Calculated properties

reaction MoH2Cp2* + O* → MoH2(Cp)* + cyclo[CH(O)CHCHCHCH]* on Mo(110) precovered with 11.4 O per nm², A = 1.75 nm² by harmonic transition-state theory on RPBE//rev-vdW-DF2 (remark: the layer rearranges into a lower form than its reference; the layer has a lower arrangement that the search missed; the barrier may be far too high, as the path may not begin at the reactant's lowest pose; the barrier may be too low, as DFT didn't follow the whole path; DFT didn't follow the whole path; may be too fast, as any rise to the separated fragments isn't counted) => log10 of the forward reaction rate per site in s⁻¹ at unit coverages and 200 °C -2.1, log10 of the forward reaction rate per site in s⁻¹ at unit coverages and 300 °C 0.7, log10 of the forward reaction rate per site in s⁻¹ at unit coverages and 400 °C 2.6